Computed values

| Formula | Symmetry | Method | Result |
|---|---|---|---|
| Tl3InCl4 | Im-3m | HSE06 hybrid DFT | computed minimum direct energy gap 1.91 eV |
| Sn2(BF4)F3 | C2/c | HSE06 hybrid DFT | computed minimum direct energy gap 5.34 eV |
| Tl2ZnSe2S2 | C2 | vdW-DF-cx | computed minimum direct energy gap 0.19 eV |
| K2VO2N | Cmce | HSE06 hybrid DFT | computed minimum direct energy gap 2.85 eV |
| AsSeBr | P2_1/m | HSE06 hybrid DFT | computed minimum direct energy gap 1.68 eV |
| Ba3Zr2Te3S4 | I4/mmm | HSE06 hybrid DFT | computed minimum direct energy gap 0.79 eV |
| Y2O2Se | P-3m1 | HSE06 hybrid DFT | computed minimum direct energy gap 3.42 eV |
| Rb3AgO | Pm-3m | HSE06 hybrid DFT | computed minimum direct energy gap 1.07 eV |
| Cs2LiLuBr6 | Fm-3m | HSE06 hybrid DFT | computed minimum direct energy gap 5.63 eV |
| CaSn(BO3)2 | R-3 | HSE06 hybrid DFT | computed minimum direct energy gap 6.31 eV |
| VO2F | P1 | HSE06 hybrid DFT | computed minimum direct energy gap 3.18 eV |
| LuBi(BO3)2 | R-3 | HSE06 hybrid DFT | computed minimum direct energy gap 5.38 eV |
| Ba2ZnWO6 | Fm-3m | HSE06 hybrid DFT | computed minimum direct energy gap 4.56 eV |
| Sr2VN3 | C2/c | HSE06 hybrid DFT | computed minimum direct energy gap 2.59 eV |
| Cd2SiO4 | Fd-3m | HSE06 hybrid DFT | computed minimum direct energy gap 2.88 eV |
| Cd2GeSiAs4 | I-4 | HSE06 hybrid DFT | computed minimum direct energy gap 1.01 eV |
| ZnSeO4 | Pnma | HSE06 hybrid DFT | computed minimum direct energy gap 4.55 eV |
| Ag4PbSI4 | P3m1 | HSE06 hybrid DFT | computed minimum direct energy gap 2.05 eV |
| HgTe2O5 | P-1 | r2SCAN+rVV10 | computed minimum direct energy gap 2.84 eV |
| Cs2TlBeI5 | I4/mcm | r2SCAN+rVV10 | computed minimum direct energy gap 3.43 eV |
| Sr2UN3Br | P-6m2 | HSE06 hybrid DFT | computed minimum direct energy gap 2.07 eV |
| HgC4F6 | P-1 | HSE06 hybrid DFT | computed minimum direct energy gap 5.27 eV |
| KCoO2 | R-3m | HSE06 hybrid DFT | computed minimum direct energy gap 4.26 eV |
| NaLi2Sb | Fm-3m | HSE06 hybrid DFT | computed minimum direct energy gap 2.45 eV; volumetric mass density 3.37 g/cm3; formation energy with respect to competing phases -10 meV atom⁻¹ |
| Sr2Cu2HfS5 | C2/m | HSE06 hybrid DFT | computed minimum direct energy gap 1.33 eV |
| ICl3 | P-1 | r2SCAN+rVV10 | computed minimum direct energy gap 1.89 eV |
| La2Bi3Te3I9 | Cm | HSE06+D3 | computed minimum direct energy gap 2.12 eV; volumetric mass density 6.10 g/cm3; formation energy with respect to competing phases 50 meV atom⁻¹ |
| PbHg2SeS2 | C2 | HSE06+D3 | computed minimum direct energy gap 2.24 eV; volumetric mass density 8.38 g/cm3; formation energy with respect to competing phases 26 meV atom⁻¹ |
| Nb3SeBr7 | P3m1 | HSE06 hybrid DFT | computed minimum direct energy gap 1.55 eV |
| ZrIBr | P-6m2 | HSE06 hybrid DFT | computed minimum direct energy gap 1.46 eV |
| Al2Ge2O7 | C2/m | HSE06 hybrid DFT | computed minimum direct energy gap 5.48 eV; volumetric mass density 4.84 g/cm3; formation energy with respect to competing phases 111 meV atom⁻¹ |
| SrBiO3 | R3 | HSE06 hybrid DFT | computed minimum direct energy gap 2.05 eV |